{"compound": "AsS4Sc5", "space_group": "Immm", "method": "DFT (PBEsol)", "formation energy from the elements [eV/atom]": -1.91}
{"compound": "LaCoAs", "space_group": "I41md", "method": "DFT-LDA", "remark": "doubtful: it includes the strain energy of another functional's geometry", "formation energy from the elements [eV/atom]": -0.86}
{"compound": "AsSb2SeY4", "space_group": "Imma", "system": "ordered Imma structure with 46% unlike-atom pairs", "method": "PET-OMat-S (machine-learned potential)", "formation energy from the elements [eV/atom]": -1.43}
{"compound": "BeCd3Se6Sn2", "space_group": "P3m1", "method": "DFT (PBEsol)", "formation energy from the elements [eV/atom]": -0.36}
{"compound": "Al2NaO6Ta", "space_group": "R-3", "method": "RPA@r2SCAN", "formation energy from the elements [eV/atom]": -2.95}
{"compound": "AsPdSe", "space_group": "P2_13", "method": "MACE-MPA-0 (machine-learned potential)", "formation energy from the elements [eV/atom]": -0.37}
{"compound": "CoCuMg2O6", "space_group": "R3", "method": "DFT (PBEsol)", "remark": "doubtful", "formation energy from the elements [eV/atom]": -1.44}
{"compound": "GaAl3BAs5", "space_group": "R3m", "method": "PET-MAD-S 1.6 (machine-learned potential)", "formation energy from the elements [eV/atom]": -0.34}
{"compound": "HO2PbV", "space_group": "P4/mmm", "method": "GAM", "remark": "doubtful: it includes the strain energy of another functional's geometry", "formation energy from the elements [eV/atom]": -0.87}
{"compound": "CoH6K2Ni", "space_group": "P-3m1", "method": "MACE-MPA-0 (machine-learned potential)", "formation energy from the elements [eV/atom]": -0.25}
{"compound": "LuP5Y4", "space_group": "I4/m", "method": "HSE06 hybrid DFT", "remark": "doubtful: it includes the strain energy of another functional's geometry", "formation energy from the elements [eV/atom]": -1.83}
{"compound": "FH11Y4", "space_group": "Cm", "method": "AM05", "remark": "doubtful: it includes the strain energy of another functional's geometry", "formation energy from the elements [eV/atom]": -0.87}
{"compound": "Al3As2P", "space_group": "Immm", "method": "MACE-MPA-0 (machine-learned potential)", "formation energy from the elements [eV/atom]": -0.26}
{"compound": "NaMnSi2O6", "space_group": "C2/c", "system": "spins ferromagnetic", "method": "r2SCAN meta-GGA", "formation energy from the elements [eV/atom]": -2.71}
{"compound": "Ag7Cu", "space_group": "Fm-3m", "method": "WC", "remark": "doubtful: it includes the strain energy of another functional's geometry", "formation energy from the elements [eV/atom]": 0.04}
{"compound": "Li2Ga2SiS6", "space_group": "Cc", "method": "HSE06 hybrid DFT", "formation energy from the elements [eV/atom]": -1.03}
{"compound": "AlNiPd3Sn", "space_group": "P-6m2", "method": "RPA@r2SCAN", "remark": "doubtful: it includes the strain energy of another functional's geometry", "formation energy from the elements [eV/atom]": -0.54}
{"compound": "Co3Fe2MnNi2", "space_group": "P-4m2", "method": "DFT-LDA", "remark": "not the ground state; doubtful", "formation energy from the elements [eV/atom]": -0.01}
{"compound": "InAlB2P4", "space_group": "P3m1", "method": "RPA@r2SCAN", "formation energy from the elements [eV/atom]": -0.13}
{"compound": "Bi2Pb2S5", "space_group": "P3m1", "system": "ordered P3m1 structure with 36% unlike-atom pairs", "method": "PET-OMAD-S (machine-learned potential)", "remark": "doubtful: it includes the strain energy of another functional's geometry", "formation energy from the elements [eV/atom]": -0.43}
{"compound": "Al2In3PSb4", "space_group": "C2", "method": "AM05", "remark": "doubtful: it includes the strain energy of another functional's geometry", "formation energy from the elements [eV/atom]": -0.14}
{"compound": "Ag2CdPd4Zn", "space_group": "P4/mmm", "method": "rMS-RPBEl", "formation energy from the elements [eV/atom]": -0.25}
{"compound": "ZnTiF6", "space_group": "Fm-3m", "method": "HSE06 hybrid DFT", "formation energy from the elements [eV/atom]": -3.20}
{"compound": "titanium ditelluride", "space_group": "Pa-3", "method": "PET-OMat-S (machine-learned potential)", "remark": "doubtful: it includes the strain energy of another functional's geometry", "formation energy from the elements [eV/atom]": -0.41, "expt.": "TiTe2 (P-3m1): formation enthalpy = -50.9 kcal/mol"}
{"compound": "BiPSb2", "space_group": "I-42d", "method": "DFT (PBEsol)", "formation energy from the elements [eV/atom]": 0.19}
{"compound": "BiCsHgNa", "space_group": "R3m", "method": "PET-OMat-S (machine-learned potential)", "formation energy from the elements [eV/atom]": -0.27}
{"compound": "F6GeK2Mn", "space_group": "R-3", "method": "WC", "remark": "doubtful: it includes the strain energy of another functional's geometry", "formation energy from the elements [eV/atom]": -2.58}
{"compound": "α-gallium oxide", "method": "MACE-MPA-0 (machine-learned potential)", "formation energy from the elements [eV/atom]": -1.99, "expt.": "Ga2O3 (C2/m): formation enthalpy = -1080 kJ/mol (298 K)"}
{"compound": "AuGa2Pd", "space_group": "P4/mmm", "method": "r2SCAN meta-GGA", "formation energy from the elements [eV/atom]": -0.28}
{"compound": "CsPRbSbZn2", "space_group": "P-3m1", "method": "r2SCAN meta-GGA", "formation energy from the elements [eV/atom]": -0.46}
{"compound": "Pt5Zn", "space_group": "P4/mmm", "method": "r2SCAN meta-GGA", "formation energy from the elements [eV/atom]": -0.21}
{"compound": "BaAgAl2", "space_group": "R-3m", "method": "r2SCAN+SOC", "formation energy from the elements [eV/atom]": -0.24}